formula, system, method, remark, ¹¹⁵In Fermi contact hyperfine coupling [MHz], smallest-magnitude principal value of the ¹¹⁵In hyperfine tensor [MHz], principal value of A(¹¹⁵In) with the second-largest magnitude [MHz], ¹¹⁵In hyperfine coupling tensor principal component (largest in magnitude) [MHz]
low-density a-InGaZnO4 model with ρ = 5.53 g·cm⁻³, "In atom (neighbours O at 2.08, 2.09, 2.17, 2.18 and 2.23 Å; nearest metal Ga at 2.96 Å; 4.73 Å from the defect) at an O vacancy with one H 3.2 Å away (charge 0; as H on metal; the missing O was bonded to 3 In and 1 Ga; the metals nearest to the vacant site are In at 1.9 Å, Zn at 2.1 Å, In at 2.3 Å, Ga at 3.0 Å and Ga at 3.5 Å)", DFT-r2SCAN, not checked against measurements; a learned potential made the glass; this method's Ga and In couplings were 30 to 70% too small in two measured radicals; the isotropic part lacks core polarization; this form is never the stable one in HSE06, 136, 133, 134, 140